Simulation summary

When L12 Al3Hf is calculated with DFT (PBEsol) (remark: doubtful), the average Fermi velocity is 7.719 10⁵ m/s.
When FeNi2B3 [C2/m] is calculated with DFT-LDA, the electronic density of states near the Fermi level (within about 0.4 eV) is 0.474 states/eV per atom, the spin polarization near the Fermi level is -20.04 % and the maximum site-projected spin moment is 0.803 μB.
We ran PBE+D3(BJ) on the (101) facet of tetragonal CuO [#131] (10.2 Å thick film) (remark: doubtful: it includes the strain energy of another functional's geometry) and found that its E_surf is 0.98 J/m².
When an atomically thin sheet of orthorhombic AsGeSe [#52] (2-layer-thick film) is calculated with PBE+D3(BJ), the calculated band gap is 1.65 eV.